Simulation summary

With PET-OMat-S (machine-learned potential), we obtain for Cu$_{4}$SiCO$_{6}$ in #5 an average volume per atom of 14.6 Å^3/atom.
With SevenNet-0 (machine-learned potential), we obtain for MgSiSb$_{2}$ in #122 an average volume per atom of 31.1 Å^3/atom.
Calculations on Ni$_{2}$RuSi$_{6}$ in #164 with MACE-MPA-0 (machine-learned potential) yield an average volume per atom of 14.0 Å^3/atom.
Calculations on ordered Si$_{0.5}$Ge$_{0.5}$ in #44 with GFN1-xTB (tight binding) yield an average volume per atom of 23.1 Å^3/atom.